Calculated properties

When a surface Ir atom (bonded to 9 Ir, and to C and Mg of the adsorbate; 0.1 Å above the adsorbate-free surface's top heavy atom) beside intact adsorbed MgCp2 on clean Ir(111) surface (surface coverage 0.98 nm⁻²) is calculated with RPBE ΔSCF on r²SCAN+rVV10 geometries (remark: its lab check passed, but had no case like this; partly dissociated, with a bond stretched by over 18%), the Fermi-referenced Ir 4f7/2 XPS binding energy calibrated to a single measured peak is 60.53 eV and the Ir 4f7/2 core-level shift with respect to the substrate line is -0.27 eV.